Simulation summary

ZrTe5 [Cmcm], sheet, 2 layers by PBE+D3(BJ) -> valence band maximum below the vacuum level 4.42 eV
Hf2ReZn [Fm-3m], (110) surface, 4.6 Å film by PBEsol -> E$_{vac}$ − E$_F$ 4.09 eV
ScTaC2 [P63/mmc], neutral Sc-on-Ta antisite, 32-atom cell, from the pure elements by RPBE (remark: doubtful: it includes the strain energy of another functional's geometry) -> formation enthalpy 1.40 eV
SnGe$_3$Si$_2$N$_8$ [Pm, monoclinic], neutral nitrogen-site vacancy (V$_{\mathrm{N}}$) (site 4 of 8), 28-atom cell by r2SCAN -> mean radial shift ⟨Δr⟩ of the defect's first neighbours (negative if inward) 0.149 Å, greatest distance moved by any host atom 0.858 Å
half-Heusler LiCdAs [F-43m, cubic], (110) facet, 8.9 Å film by HSE06 -> valence band maximum below the vacuum level 4.60 eV
Cd4Zn4Se3Te5 [Pm] by HSE06@PBE -> calculated band gap E$_g$ 1.31 eV
NbW [Cmmm, orthorhombic] by PBE -> electronic density of states near the Fermi level (within about 0.2 eV) 0.648 states/eV per atom, mean magnitude of the group velocity on the Fermi surface 7.166 10⁵ m/s
orthorhombic PtSi [Pnma], neutral Si vacancy, 32-atom cell by r2SCAN -> electronic density of states near the Fermi level (within about 0.4 eV) 0.220 states/eV per atom
SnSiO$_4$ [C222$_1$, orthorhombic] by PBEsol (remark: doubtful) -> directionally averaged hole effective mass (harmonic mean) 4.035 m0
Pd$_2$Pt$_4$Ge$_3$ [Amm2, orthorhombic], (010) facet, 17.4 Å film by AM05 -> E$_{vac}$ − E$_F$ 4.81 eV
L12 Co$_3$Al by PBEsol -> electronic density of states near the Fermi level (within about 0.2 eV) 1.540 states/eV per atom, mean magnitude of the group velocity on the Fermi surface 1.565 10⁵ m/s, spin polarization near E$_F$ -85.05 %, largest atomic spin magnetic moment 1.349 μ_B
Hg3AsSe3SI [P63mc], sheet, 3 layers by PBEsol+D3(BJ) -> directionally averaged hole effective mass (harmonic mean) 0.547 m0
Hf$_2$N$_2$ClBr [R3m, rhombohedral] by PBE+D3(BJ) -> a 3.582 Å, cell parameter along the c axis 28.38 Å, ρ$_{calc}$ 7.903 g/cm3, average nearest-neighbour interatomic distance 2.343 Å, average interlayer spacing 9.460 Å
tungsten(VI) sulfide [P4/ncc, tetragonal], neutral tungsten-site vacancy (V$_{\mathrm{W}}$), 32-atom cell, W-rich by PBE -> formation enthalpy 3.26 eV
chromium thiobromide [Pmmn, orthorhombic], neutral sulfur-site vacancy (V$_{\mathrm{S}}$), 36-atom cell by r2SCAN+rVV10 -> mean radial shift ⟨Δr⟩ of the defect's first neighbours (negative if inward) 0.082 Å, greatest distance moved by any host atom 0.163 Å
CoNiSi4 [P4/mmm] by PBEsol -> ΔE$_f$ -0.54 eV per atom